{"compound": "Si on C's site near the interface of SiO2 on the polar faces of 4H-SiC", "system": "5.8 Å into the 4H-SiC from interface 2, the C face, (000-1), of 4H-SiC against SiO2, at a site bonded to 4 Si", "method": "HISS", "remark": "one site in one model; the same calculation in HSE06 missed its lab check", "defect level (+1/0) above EV of 4H-SiC [eV]": 0.46}